First-principles data

r²SCAN gives HfCoNi2Be2 (Cmmm, #65) a cell volume per atom of 11.2 Å3/atom. r²SCAN gives Ti3NbC3H (R3m, #160) a cell volume per atom of 10.4 Å3/atom. r²SCAN predicts that Ni4Be2Zn (I4mm) has a cell volume per atom of 9.7 Å3/atom. r²SCAN gives ZrTa3Re4 (Im-3m) a cell volume per atom of 16.6 Å3/atom. r²SCAN predicts that Na2AlSi3ON5 (Pc, #7) has a cell volume per atom of 10.8 Å3/atom. r²SCAN predicts that Ti4W2O (Fd-3m) has a cell volume per atom of 14.5 Å3/atom. r2SCAN+rVV10 predicts that Y6CN2 (C2/m, #12) has a cell volume per atom of 21.6 Å3/atom. r²SCAN gives LuTc2SiC (Cmcm, #63) a cell volume per atom of 14.7 Å3/atom. r²SCAN gives ZnBe3O4 (Pmn21, #31) a cell volume per atom of 7.9 Å3/atom. r²SCAN predicts that Ta7C6Bi2 (P-3m1, #164) has a cell volume per atom of 14.2 Å3/atom. r²SCAN predicts that PbHg4Zn4Sn3O16 (P2, #3) has a cell volume per atom of 13.3 Å3/atom. PBEsol predicts that CaHfN2 (R-3m, #166) has a cell volume per atom of 12.8 Å3/atom.